Simulation summary

Q: What does PET-MAD-S 1.6 (machine-learned potential) give for AlAs3Ga4N2 [R3m]?
A: The cell volume per atom is 18 Å³/atom.

Task: estimate the r2SCAN result for indium gallium nitride (InGa2N3) [Imm2] (at 2.5 GPa).
Answer: cell volume per atom 13 Å³/atom

Q: What does MACE-MPA-0 (machine-learned potential) give for OSe3Te [P1] (biaxial ε∥ = -1%, (010) plane)?
A: The frequency of the lowest Γ-point optical mode (negative values denote imaginary frequencies) is 26.11 cm^-1.

Task: estimate the PBEsol result for Cd3Se2Te3Zn2 [R3m] (remark: doubtful: the gap is so narrow that the bands may be crossed or inverted).
Answer: calculated direct band gap 0.129 eV